Simulation summary

Within DFT-r2SCAN, wurtzite-structure Al$_{0.67}$Sc$_{0.33}$N with 8.33% of its cation sites occupied by Y ((0001)-oriented film at +2% biaxial strain, single Al$_{28}$Sc$_{16}$Y$_4$N$_{48}$ special quasirandom structure, lowest unconstrained polarization-switching path found for 48 formula units) (remark: not checked against measurements) is found to have a ΔE$_{sw}$ (switching barrier) of 43.1 meV per formula unit. Pca2₁ ZrO$_2$ with 6.25% Cr on cation sites, compensated by vacancies on 1.56% of O sites (stress-free, one SQS (Zr$_{30}$Cr$_2$O$_{63}$), homogeneous switching, polar layers become spacers and spacers become polar) was studied in HSE06 on r2SCAN+rVV10 geometries (remark: not checked against measurements), where its ΔE$_{sw}$ (switching barrier) equals 33.1 meV per formula unit.